Simulation summary

Formula & Space group & Theory & Remark & ΔH$_{mix}$ relative to CsAuF$_4$ (Immm) and RbAuF$_4$ (Immm) [meV atom⁻¹] \\
\hline
CsRbAu2F8 & Imm2 & DFT (PBEsol) & doubtful: the cell and its end members may not have kept one structure & 2.120 \\